Calculated properties

gaseous SF2, name: sulfur difluoride by G0W0@ωB97X-D3(BJ)//ωB97X-D3(BJ) => vertical ionization energy from occupied level 7 (counted from the HOMO, degenerate levels as one) 19.4 eV
bare α-Al2O3(0001), surface O atom (bonded to 2 Al, and to W of the adsorbate; 0.2 Å above the adsorbate-free surface's top heavy atom) beside reacted WOCl4 (split into Cl2OW (on Al and O) and 2 × Cl (on Al)), coverage 0.73 per nm² by PBEsol ΔSCF on r2SCAN+rVV10 geometries (remark: its lab check passed, but had no case like this; other products may be lower) => O 1s core-level binding energy (CLBE, from the surface's pre-adsorption vacuum level, aligned to one measured peak) 536.96 eV, O 1s chemical shift referenced to the substrate's own O 1s line 1.50 eV
clean TiN(100) slab, Si atom (in I3Si; bonded to 3 I, and to Ti of the surface) of reacted SiI4 (split into I3Si (on Ti) and I (on Ti)), adsorption density 0.86 nm⁻² by r2SCAN on r2SCAN+rVV10 geometries (remark: other products may be lower) => ground-state q_Bader(Si) 0.91 e, QTAIM charge of Si in the presence of the core hole, including the hole's charge 0.08 e, Bader electrons gained by the adsorbate upon core-hole creation (overestimates the charge transfer) 0.98
Mg-Zr co-doped wurtzite AlN with 16.7% Mg and 16.7% Zr on the cation sites, -3% biaxially strained (0001) film, disorder represented by a single Al32Mg8Zr8N48 SQS, concerted polarization flip through the flat-layered hexagonal structure by HSE06 on r2SCAN+rVV10 geometries => theoretical E_gap (at the transition state) 2.0 eV